Computed values

Crystal; Case; Method; Remark; Result
antipolar Pbca Hf0.5Zr0.5O2 (010) slab in vacuum (6 cation layers); indexing cell: 10.0 × 5.2 × 5.1 Å, cation order: alternating Hf/Zr planes, adsorbates: none; r2SCAN+rVV10; not checked against measurements; "mean M–(μ_2-O) bond distance on the face with the lower vacuum energy level 1.98 Å; average Bader charge of O bonded to 2 cations at the surface with the lower vacuum level -1.24 e; mean M–(μ_3-O) bond distance on the face with the lower vacuum energy level 2.14 Å; average Bader charge of O bonded to 3 cations at the surface with the lower vacuum level -1.34 e"
methylated amorphous SiO2 with 2.8 Si-CH3/nm² and 1.4 OH/nm² (model of SiOCH); "reaction C-H* + RuO4 → C-(RuO4·H)* at a full inhibitor layer of HCOOH (bound by HCOOH + OH* → CHO2* + H2O; 1.4 per nm²), less one molecule per cell,, surface cell area 1.45 nm²"; optB88-vdW//r2SCAN+rVV10; "not checked against measurements; one patch of a glass that a learned potential made; the slab may have a lower form"; "apparent barrier (transition state vs. separated reactants) 0.66 eV; activation barrier from the adsorbed state 1.32 eV; ΔE_TS, inhibited minus uninhibited surface, each at its best site -0.02 eV; reaction energy with the products still adsorbed, referenced to the separated reactants -0.80 eV"
Al atom occupying an Ta site in amorphous Ta2N; site-averaged; PBEsol on r2SCAN geometries; "not checked against measurements; a learned potential made the glass"; substitution energy relative to bulk Al and bulk Ta 0.67 eV
missing oxygen atom near the interface of o-Hf0.5Zr0.5O2(100) on a-SiO2; site in the amorphous SiO2 film, 4.6 Å off interface 2, CN = 2 (Si); DFT-HSE06; "one site in one model; shallow levels aren't counted"; "stable charge state (E_F at VBM of orthorhombic Hf0.5Zr0.5O2) 2 e; stable charge state with the Fermi level at the CBM of orthorhombic Hf0.5Zr0.5O2 0.00 e"